According to GGA-PBEsol, the (100) surface of intermetallic Pt4Cu (I4/m) (9.1 Å thick film) has a WF of 5.30 eV.
According to N12, a (110) film of ScZrPtPd (about 9 Å thick, with Cu for the outermost Pd) has a WF of 3.20 eV.
According to GGA-PBEsol, the (100) surface of barium iridium oxide (Ba2IrO4) (I4/mmm) (8.0 Å thick film) has a WF of 3.28 eV.
According to v2-sregTM, the (100) surface of calcium ruthenium iridium silicide (CaRuIrSi2) (I-4m2) (8.2 Å thick film) has a WF of 4.32 eV.